substitutional Y on the W site next to S vacancy in freestanding 2H-WS2 monolayer by r2SCAN+rVV10 (remark: a lower bound, as the guest's own compounds aren't counted; not checked against measurements) => neutral defect formation energy under W-rich conditions, with μ_Y referenced to hcp Y 1.86 eV, neutral defect formation energy under S-rich conditions, with μ_Y referenced to hcp Y 0.59 eV
gaseous Fe(dmbd)(CO)2⁺, doublet, cation of: dicarbonyl(2,3-dimethylbutadiene)iron by PBE0-D3(BJ)//ωB97X-D3(BJ) (remark: a ground state's spin is unsure) => electronic energy of the S = 3/2 state relative to the S = 1/2 state 0.20 eV
a-InGaZnO4, Ga atom (bonded to 4 O; 3.34 Å from the defect) at an O vacancy (charge +2; the missing O was bonded to 3 In and 1 Zn; nearest metals Zn at 1.7 Å, In at 2.2 Å, In at 2.3 Å, Ga at 3.1 Å and Ga at 3.3 Å) by LAK on r2SCAN geometries (remark: such values missed their lab check; a learned potential made the glass; includes a lasting rearrangement of the glass) => C_Q (e²qQ/h) of ⁷¹Ga 21.7 MHz
the reaction Ni(CH3CH(CH3)NC(CH2)NCH(CH3)CH3)(iPr-amd)* → Ni(iPr-amd)* + CH3CH(CH3)NC(CH2)NCH(CH3)CH3* on Si-terminated NiSi2(111), iPr-amd: N,N'-diisopropylacetamidinate by RPBE//rev-vdW-DF2 (remark: this method puts whole depositions too far uphill) => ΔEr (each adsorbed species calculated separately) -2.03 eV
Al2O3/4H-SiC(0001) stack, C atom (bonded to 1 H at 1.09 Å and 3 Si at 1.86 to 1.88 Å; 0.9 Å into the 4H-SiC from the interface at the C face (000-1) of 4H-SiC) in a stack by PBEsol ΔSCF on HSE06 geometries (remark: atoms' shifts narrowly missed their lab check; one small model of the interface) => ΔBE(C 1s) vs. the 4H-SiC interior mean 0.32 eV, initial-state term of ΔEB(C 1s) relative to the mean EB inside the 4H-SiC -0.01 eV, C 1s final-state shift vs. the mean BE inside the 4H-SiC 0.33 eV
gaseous PbI3⁺, rearranged, cation of: lead triiodide by ωB97M-V//ωB97X-D3(BJ) => ground state multiplicity M 1
amorphous In-Ga-O with In:Ga = 1:2, O atom (bonded to 2 In and 1 Ga at 1.87 to 2.05 Å), undefected host, quenched structure no. 1 by r2SCAN with semicore states (remark: such values missed their lab check; a learned potential made the glass) => ¹⁷O C_Q 5.24 MHz
5-layer stack of MoS2 in AbA BcB CbC BcB CbC stacking, stacking listed bottom to top, anions in uppercase by rev-vdW-DF2 (remark: not checked against measurements) => valence band edge referenced to the upper vacuum level -5.552 eV, CBM energy referenced to the top-surface vacuum level -4.610 eV
Ru(cyclo[C(CH(CH3)2)CHCHC(CH2)CHCH])(tmm) adsorbed on Ru(0001), tmm: trimethylenemethane by RPBE//rev-vdW-DF2 (remark: the same calculation in rev-vdW-DF2 missed its lab check) => formation energy, ΔE_form, using solid Ru, CH4 gas and H2 gas as references 15.63 eV
a-In–Ga–Zn–O with cation ratio In:Ga:Zn = 1:3:6, Zn atom (bonded to 4 O at 1.89 to 2.04 Å), undefected host, quenched structure no. 2 by LAK on r2SCAN geometries (remark: such values missed their lab check; a learned potential made the glass) => ⁶⁷Zn NMR quadrupolar coupling parameter C_Q 18.4 MHz
an O vacancy in amorphous In-Ga-Zn oxide (In:Ga:Zn = 1:4:1), 174-atom sample no. 7 by DD-PBE0 (remark: a learned potential made the glass; not checked against measurements) => percolation barrier for migration, referenced to the deepest site, charge +2 1.67 eV
α-cristobalite SiO2 (101) with silanol number αOH = 4.9 nm⁻² (single silanols), O atom (in Cl3H2HfO3Sn; bonded to Sn and Hf; accepting an H bond from O) of the adsorbed product of the step Sn-O-H* + HfCl4 → Sn-O-HfCl3* + HCl (earlier: SnCl4 binds at O-H and loses Cl as HCl, then H2O replaces the grafted group's Cl with OH, releasing HCl (three times)), adsorbed at an areal density of 0.61/nm² by PBEsol ΔSCF on r2SCAN+rVV10 geometries (remark: not checked against measurements; the product may have lower forms) => O 1s BE shift from O with 2 bonded H neighbors in H2O vapor -3.08 eV
Al in Fm-3m, No. 225, platinum on an aluminum site at a coherent twin boundary (CTB) on (111) by r2SCAN (VASP) => Bader charge on Pt at the site closest to the fault plane -3.3 e, minimum Pt–Al separation for the site nearest the fault plane 2.785 Å, off-center displacement of Pt at the site closest to the fault plane 0.00 Å, QTAIM charge of Pt at a site remote from the fault -3.3 e, d_min(Pt–Al) far from the fault 2.781 Å, distance of the Pt atom from its ideal site in the bulk-like region far from the fault 0.00 Å
the gas-phase ion-pair formation e⁻ + SiF3(SH) → SiF3⁺ + SH⁻ + e⁻ by CCSD(T)//ωB97X-D3(BJ) (remark: not checked against measurements) => thermodynamic energy threshold E_thr at 0 K 10.97 eV
loss of O⁺ from gas-phase IrOBr3⁺ leaving neutral IrBr3 by ωB97M-V//ωB97X-D3(BJ) (remark: not checked against measurements) => reaction energy for dissociation at 0 K 7.91 eV
polar orthorhombic (Pca21) HfO2 with Ba on 6.25% of the cation sites and compensating vacancies on 3.12% of the O sites, (001) film at +2% biaxial strain, one quasi-random Hf30Ba2O62 cell, single domain, axis 1 the long one and 3 along the polarization as counted from fluorite by DFT (LDA) (remark: not checked against measurements) => elastic tensor component C44 85 GPa, elastic tensor component C55 71 GPa, elastic tensor component C66 94 GPa